Computed values

When Ag3Sb on GaN(000-1) is calculated with DFT (r2SCAN), the interfacial energy is 1.45 J m⁻².
When LaC2 on GaN(000-1) is calculated with DFT (r2SCAN), the interfacial energy is 0.21 J m⁻².
When a MoSi2 contact to Si(110), with segregated Er is calculated with DFT (r2SCAN), the interfacial energy is 1.21 J m⁻².
When a BaSi contact to Si(100), with segregated W is calculated with DFT (r2SCAN), the interfacial energy is 0.89 J m⁻².
When an AuAl2 contact to ZnO(000-1) is calculated with DFT (r2SCAN), the interfacial energy is -1.69 J m⁻².
When a Zr contact to GaSb(100) is calculated with DFT (r2SCAN), the interfacial energy is -0.78 J m⁻².
We ran DFT (r2SCAN) on a Zr3Cu4Si2 contact to GaAs(100) and found that its interfacial energy is 0.35 J m⁻².
When an AuGa contact to Si(111) is calculated with DFT (r2SCAN), the interfacial energy is 0.47 J m⁻².